Computed values

r2SCAN+D3(BJ)+SOC run on Hf2TaSSe5, 2D sheet (remark: doubtful) finished: mean density of states in a window of roughly ±0.4 eV centred on E_F = 0.376 states/eV per atom